Simulation summary

- LaMg2InSn [I4mm]: r2SCAN colour CIELAB (L*) 78, colour CIELAB (a*) -1, colour CIELAB (b*) 1, colour CIELAB (C*) 2
- CsTl2Zn2Cl7 [R32, rhombohedral]: r2SCAN+rVV10 electron mass (in the ab plane) 0.60 m_e
- Cd2OS [Cmc21]: HSE06 theoretical least direct gap 1.15 eV, theoretical band gap with spin-orbit coupling 1.06 eV
- Ni13Al4Sb2Si2O28 [C2/m]: r2SCAN+U hole mass (along a) 3.4 m_e
- LaOsO5 [C2/c, monoclinic]: r2SCAN sizes of spin moments (with spin-orbit coupling, Os) 0.30 μB
- TaNb14Ru [P4/mmm]: r2SCAN unscreened plasma energy of free electrons 6.99 eV, lowest plasmon 10.59 eV, plasmonic quality −ε1/ε2 at 633 nm 0.15, sunlight absorbed by an opaque piece 31 %, daylight through a 10 nm film 18 %, width of hyperbolic range 0.00 eV
- AgSn4 [P4/nbm, tetragonal]: r2SCAN wavelength (dip in reflectance) 410 nm, reflectance (dip in reflectance) 71 %
- Li7AmO6 [R3, rhombohedral]: r2SCAN shifted to the HSE06 gap refractive index at long wavelengths 1.88, electronic permittivity 3.52, refractive index at 589 nm 1.93, birefringence at long wavelengths 0.088, birefringence at 589 nm 0.108, Abbe number 19
- MgFe2SbO6 [P1, triclinic]: r2SCAN+U hole mass (at 19° from b) 11 m_e, hole mass (at 20° from [10−1]) 15 m_e
- LaIrO5 [P-1, triclinic]: r2SCAN bulk modulus 68 GPa
- Cs2Sr3I8 [C2/m, monoclinic]: r2SCAN+rVV10 energy above hull 54 meV/atom, cohesive energy 3.33 eV/atom, density 3.68 g/cm³, formation energy with spin-orbit coupling -1.855 eV/atom
- LiSb4F13 [I-4, tetragonal]: r2SCAN electron density of states mass 3.9 m_e, effective density of conduction states at 300 K 1.9e+20 per cm³, distance to the next conduction band 0.24 eV, hole mass 9.0 m_e, hole density of states mass 14 m_e, effective density of valence states at 300 K 1.3e+21 per cm³
- K4Sr2TiAs4 [Cc]: r2SCAN+rVV10 mean Bader basin volume (K) 23.6 Å³, mean Bader basin volume (Sr) 22.0 Å³, mean Bader basin volume (Ti) 11.9 Å³, mean Bader basin volume (As) 47.6 Å³
- La4P3F [Cmmm, orthorhombic]: r2SCAN+rVV10 unscreened plasma energy of free electrons 3.34 eV, least unscreened plasma energy over polarisations 3.19 eV, lowest plasmon 1.45 eV, width of clear window above plasmon 0.00 eV, sunlight absorbed by an opaque piece 62 %, daylight through a 10 nm film 59 %
- NaPrP2S6 [P2_1/c, monoclinic]: r2SCAN mean Bader basin volume (Na) 10.3 Å³, mean Bader basin volume (Pr) 19.6 Å³, mean Bader basin volume (P) 10.6 Å³, mean Bader basin volume (S) 29.6 Å³
- indium(I) bromide [Cmcm, orthorhombic]: r2SCAN+rVV10 nearest neighbours (In–Br) 2.98 Å
- PrRhIn [P-62m]: r2SCAN wavelength (dip in reflectance) 690 nm, reflectance (dip in reflectance) 47 %
- MnFe6P4 [P-6m2, hexagonal]: r2SCAN site moments (Mn) 3.68 μB
- Hf3Nb2Ir3 [P6_3/mcm, hexagonal]: r2SCAN states at Fermi level with spin-orbit coupling 0.85 per eV per atom, cohesive energy with spin-orbit coupling 7.05 eV/atom
- Cs3BiSc2Te6 [C2/m, monoclinic]: r2SCAN+rVV10 band centre from the valence band top (filled shells, Sc 3d) -1.60 eV, electrons per atom (filled shells, Te 5s) 1.8, band centre from the valence band top (filled shells, Te 5s) -10.09 eV, electrons per atom (filled shells, Te 5p) 4.8, band centre from the valence band top (filled shells, Te 5p) -1.57 eV
- CaIn2Ga [P4/mmm, tetragonal]: r2SCAN mean Bader charge (Ca) 1.29 e, mean Bader charge (In) -0.36 e, mean Bader charge (Ga) -0.57 e
- KLiHg2Cl6 [R-3, rhombohedral]: r2SCAN+rVV10 mean Bader basin volume (K) 21.6 Å³, mean Bader basin volume (Li) 3.7 Å³, mean Bader basin volume (Hg) 19.6 Å³, mean Bader basin volume (Cl) 30.6 Å³
- Ba2VI6 [P2_1/c, monoclinic]: r2SCAN+U+rVV10 field gradient Vzz (Ba) -3.51 ×10²¹ V/m², field gradient's asymmetry (Ba) 0.63, quadrupole coupling size (Ba) 20.0 MHz, highest NQR line (Ba) 10.7 MHz, field gradient Vzz (V) 1.26 ×10²¹ V/m², field gradient's asymmetry (V) 0.96
- PdCuAu [I4mm, tetragonal]: r2SCAN interband ε2 (0.5 eV) 28, interband ε2 (0.75 eV) 22, interband ε2 (1 eV) 29, interband ε2 (1.25 eV) 30, interband ε2 (1.5 eV) 22, interband ε2 (2 eV) 15
- La3Ni4 [Immm]: r2SCAN electrons per atom (filled shells, La 5d) 2.3, band centre from the Fermi level (filled shells, La 5d) -2.14 eV, electrons per atom (filled shells, La 4f) 0.2, band centre from the Fermi level (filled shells, La 4f) -1.68 eV, electrons per atom (filled shells, Ni 3d) 8.9, band centre from the Fermi level (filled shells, Ni 3d) -1.87 eV
- C18H16N4O2S [P1, triclinic]: r2SCAN+rVV10 energy above hull 208 meV/atom, cohesive energy 5.08 eV/atom, density 1.53 g/cm³
- CeOAt [P4/nmm, tetragonal]: HSE06 theoretical band gap 3.58 eV
- K2Be3Se4 [P2/c, monoclinic]: r2SCAN shifted to the HSE06 gap onset of direct absorption at 1 per μm 4.66 eV, theoretical onset above band gap 0.68 eV, onset of direct absorption at 10 per μm 5.04 eV, direct absorption at 589 nm 0.00 per μm, efficiency of an ideal solar cell 0.5 μm thick by direct absorption 0.0 %
- copper(I) sulfide [Pn-3m, cubic]: r2SCAN mean electron effective mass 0.27 electron masses
- Rb2TeBr4F2 [C2/m, monoclinic]: r2SCAN+rVV10 distance to the next valence band 0.42 eV
- BaLaCuS3 [Pnma, orthorhombic]: r2SCAN elastic constant (C44) 42.5 GPa, elastic constant (C55) 39.4 GPa, elastic constant (C66) 34.9 GPa
- Ho5Bi3 [Pnma, orthorhombic]: r2SCAN+rVV10 mean Bader basin volume (Ho) 21.0 Å³, mean Bader basin volume (Bi) 40.3 Å³